* tetragonal LiBO₂, element: B, hole: whole: r2SCAN, with a whole hole energy of the first inflection in the boron K-edge XANES in the full core-hole (FCH) approximation 197.4 eV, B K-edge first-peak energy with a full core hole 197.9 eV, cross-section σ at the first boron K-edge NEXAFS peak with a full 1s hole 17.967 Mb, position of the most intense feature in the boron K-edge spectrum calculated with a full 1s hole 197.9 eV
* zircon-type TaBO₄, element: B, hole: whole: r2SCAN, with a whole hole energy of the first inflection in the boron K-edge XANES in the full core-hole (FCH) approximation 194.8 eV, B K-edge first-peak energy with a full core hole 195.4 eV, cross-section σ at the first boron K-edge NEXAFS peak with a full 1s hole 4.627 Mb, position of the most intense feature in the boron K-edge spectrum calculated with a full 1s hole 199.2 eV